Simulation summary

## α-cristobalite SiO2(101) with an F coverage of 4.9 nm⁻², ligand transfer F* + CF3COOH → CF3COO* + HF, which hands CF3COO to a top Si atom (originally bonded to 3 O and 1 F), A = 1.63 nm² per surface cell
transition-state theory on RPBE//r2SCAN+rVV10 results
remark: r2SCAN+rVV10 missed its lab check on barriers
log10 of the rate of crossing the barrier in s⁻¹ (from the gas at 1 Torr, per free site, 150 °C): -17.8
log10 of the rate of crossing the barrier in s⁻¹ (from the gas at 1 Torr, per free site, 250 °C): -14.4
log10 of the rate of crossing the barrier in s⁻¹ (from the gas at 1 Torr, per free site, 350 °C): -12.1

## Ge(110), with one H on each top Ge atom, etch step (*Ge)(*GeH)2GeBr + HF(g) → (*Ge)(*GeH)GeBrF + *GeH2 (HF breaking the Ge-Ge chain bond), 1.36 nm² cell
transition-state theory on r2SCAN+rVV10 results
remark: this method missed its lab check on barriers
log10 of the rate of crossing the barrier in s⁻¹ (from the gas at 1 Torr, per free site, 25 °C): -31.4
log10 of the rate of crossing the barrier in s⁻¹ (from the gas at 1 Torr, per free site, 250 °C): -16.6
log10 of the rate of crossing the barrier in s⁻¹ (from the gas at 1 Torr, per free site, 600 °C): -8.5
log10 of the rate constant of crossing the barrier in s⁻¹ (from the adsorbed state, 25 °C): -26.6
log10 of the rate constant of crossing the barrier in s⁻¹ (from the adsorbed state, 250 °C): -10.0
log10 of the rate constant of crossing the barrier in s⁻¹ (from the adsorbed state, 600 °C): -1.2

## otherwise H-terminated Si(110), reaction SiH4(g) → SiH3* + H* (dissociative adsorption) at two top atoms that face each other across a trough (bare Si and bare Si), lateral cell area of 1.25 nm²
transition-state theory on rev-vdW-DF2//r2SCAN+rVV10 results
remark: r2SCAN+rVV10 missed its lab check on barriers; a barrierless path may exist
log10 of the rate of crossing the barrier in s⁻¹ (from the gas at 1 Torr, per free site, 400 °C): 4.4
log10 of the rate of crossing the barrier in s⁻¹ (from the gas at 1 Torr, per free site, 600 °C): 4.3
log10 of the rate of crossing the barrier in s⁻¹ (from the gas at 1 Torr, per free site, 800 °C): 4.3
log10 of the rate of crossing the barrier in s⁻¹ (from the gas at 1 Torr, per free site, 1000 °C): 4.3